formula; space group; method; net magnetization [μB/atom]
AsGdHgO; P4/nmm; LDA; 1.75